Simulation summary

When Rb vacancy in RbSmO2 [R-3m] is calculated with r2SCAN with HSE06 band edges (remark: further charges may be stable), the emission bandwidth at 300 K for electron capture by a center of charge 0 is 0.57 eV.